GePb₃ (#122) was studied in MACE-MPA-0 (machine-learned potential), where its lowest zone-center optical phonon frequency (negative if imaginary) equals 20.91 cm⁻¹.
Sn3S2I2 (C2/m) was studied in DFT (r2SCAN), where its ρ_calc equals 4.611 g/cm³, its mean distance to the closest neighbouring atom equals 2.802 Å, its lattice parameter a equals 13.44 Å, its unit-cell parameter b equals 4.230 Å, its c lattice constant equals 8.667 Å and its lattice angle β of the conventional cell equals 99.82 °.